| Crystal | Space group | Case | Theory | Remark | Result |
|---|---|---|---|---|---|
| Pt2Ni3 | - | (100) film, about 8 Å thick ({211} on the underlying cubic axes), with Mn for the outermost Pt | DFT-PBE | - | nearest-neighbor distance averaged over all atoms 2.503 Å; thickness between the outermost atoms 6.370 Å; nearest-neighbour separation between a substitutional atom and the host film 2.435 Å |
| Li-Ga compound Li3Ga2 | No. 166 | (0001) surface, 18.4 Å film | DFT (r2SCAN) | doubtful | nearest-neighbor distance averaged over all atoms 2.606 Å; shortest interatomic distance d_min 2.535 Å |
| 2H-CuInO2 | P63/mmc | (11-20) surface, 5.0 Å film | DFT-PBEsol | - | nearest-neighbor distance averaged over all atoms 1.878 Å; height difference between the highest and lowest nuclei in the film 3.266 Å; shortest interatomic distance d_min 1.794 Å |
| Mg-Ag-Al compound MgAg2Al | No. 225 | (110) surface, 6.9 Å film | DFT-PBE | - | nearest-neighbor distance averaged over all atoms 2.798 Å; height difference between the highest and lowest nuclei in the film 4.992 Å; shortest interatomic distance d_min 2.775 Å |
| CaCd2As2 (calcium cadmium arsenide) | No. 164 | (11-20) surface, 8.9 Å film | DFT-PBE | - | nearest-neighbor distance averaged over all atoms 2.770 Å; height difference between the highest and lowest nuclei in the film 7.010 Å; shortest interatomic distance d_min 2.708 Å |
| Na2TaNbO6 (sodium tantalum niobium oxide) | No. 148 | (11-20) surface, 11.0 Å film | DFT-PBEsol | - | nearest-neighbor distance averaged over all atoms 1.967 Å; height difference between the highest and lowest nuclei in the film 10.36 Å; shortest interatomic distance d_min 1.785 Å |
| GeSb2Te4 | R-3m | (10-11) surface, 11.0 Å film | DFT-PBEsol | - | nearest-neighbor distance averaged over all atoms 2.824 Å; height difference between the highest and lowest nuclei in the film 10.88 Å; shortest interatomic distance d_min 2.707 Å |
| Pt2GeSi | - | (100) film, about 7 Å thick (on the ordered crystal's own axes), with Sn for the outermost Ge | DFT-PBEsol | - | nearest-neighbor distance averaged over all atoms 2.428 Å; thickness between the outermost atoms 6.394 Å; nearest-neighbour separation between a substitutional atom and the host film 2.714 Å |
| Co4HfZrSi4 (cobalt hafnium zirconium silicide) | No. 12 | (010) surface, 3.7 Å film | DFT-PBEsol | - | nearest-neighbor distance averaged over all atoms 2.310 Å; height difference between the highest and lowest nuclei in the film 2.488 Å; shortest interatomic distance d_min 2.214 Å |
| Ti-Ni-In compound Ti2Ni2In | No. 136 | (100) surface, 13.7 Å film | DFT-PBEsol | - | nearest-neighbor distance averaged over all atoms 2.489 Å; height difference between the highest and lowest nuclei in the film 12.40 Å; shortest interatomic distance d_min 2.348 Å |
| tetragonal BaNi2As2 | - | (101) surface, 11.6 Å film | DFT-PBEsol | - | nearest-neighbor distance averaged over all atoms 2.484 Å; height difference between the highest and lowest nuclei in the film 10.59 Å; shortest interatomic distance d_min 2.250 Å |
| NbRu3Al2 | Cmmm | (010) surface, 12.7 Å film | DFT-PBEsol | - | nearest-neighbor distance averaged over all atoms 2.597 Å; height difference between the highest and lowest nuclei in the film 10.63 Å; shortest interatomic distance d_min 2.572 Å |
| chalcopyrite silver selenogallate | No. 122 | (110) surface, 8.6 Å film | DFT-PBE | - | nearest-neighbor distance averaged over all atoms 2.455 Å; height difference between the highest and lowest nuclei in the film 7.495 Å; shortest interatomic distance d_min 2.331 Å |
| hcp elemental lithium | - | (0001) surface, 10.0 Å film | DFT-PBEsol | - | nearest-neighbor distance averaged over all atoms 2.983 Å; height difference between the highest and lowest nuclei in the film 7.260 Å; shortest interatomic distance d_min 2.983 Å |
| rutile chromium(IV) oxide | - | (001) surface, 5.8 Å film | DFT-PBEsol | - | nearest-neighbor distance averaged over all atoms 1.755 Å; height difference between the highest and lowest nuclei in the film 4.664 Å; shortest interatomic distance d_min 1.723 Å |
| WGeSi | - | (110) film, about 12 Å thick, with Pt for the outermost Ge | DFT-PBE | - | nearest-neighbor distance averaged over all atoms 2.611 Å; thickness between the outermost atoms 9.719 Å; nearest-neighbour separation between a substitutional atom and the host film 2.674 Å |
| ω-titanium | - | (0001) surface, 12.1 Å film | DFT-PBEsol | - | nearest-neighbor distance averaged over all atoms 2.630 Å; height difference between the highest and lowest nuclei in the film 10.89 Å; shortest interatomic distance d_min 2.607 Å |
| Sc-Co compound Sc2Co | No. 140 | (101) surface, 6.3 Å film | DFT-PBE | - | nearest-neighbor distance averaged over all atoms 2.511 Å; height difference between the highest and lowest nuclei in the film 4.703 Å; shortest interatomic distance d_min 2.430 Å |
| PbNiI4 (lead nickel iodide) | No. 12 | 2D sheet, 2 layers | rev-vdW-DF2 | - | nearest-neighbor distance averaged over all atoms 2.861 Å; thickness between the outermost atoms 10.08 Å; average layer-to-layer distance 6.561 Å |
| YNi2Ge2 (yttrium nickel germanide) | No. 139 | (100) surface, 6.1 Å film | DFT-PBE | - | nearest-neighbor distance averaged over all atoms 2.448 Å; height difference between the highest and lowest nuclei in the film 4.431 Å; shortest interatomic distance d_min 2.267 Å |
| BaCd2Sb2 (barium cadmium antimonide) | No. 164 | (10-11) surface, 3.7 Å film | DFT-PBEsol | - | nearest-neighbor distance averaged over all atoms 2.930 Å; height difference between the highest and lowest nuclei in the film 1.115 Å; shortest interatomic distance d_min 2.812 Å |
| TaNb2N3 (tantalum niobium nitride) | No. 187 | (11-20) surface, 7.3 Å film | DFT-PBEsol | - | nearest-neighbor distance averaged over all atoms 2.127 Å; height difference between the highest and lowest nuclei in the film 5.688 Å; shortest interatomic distance d_min 2.032 Å |
| ordered Cd0.5Zn0.5O | No. 31 | (100) surface, 10.2 Å film | DFT-PBEsol | - | nearest-neighbor distance averaged over all atoms 1.983 Å; height difference between the highest and lowest nuclei in the film 8.851 Å; shortest interatomic distance d_min 1.877 Å |
| Ga2NAs | No. 156 | (11-20) surface, 7.1 Å film | DFT-PBEsol | - | nearest-neighbor distance averaged over all atoms 2.033 Å; height difference between the highest and lowest nuclei in the film 6.655 Å; shortest interatomic distance d_min 1.867 Å |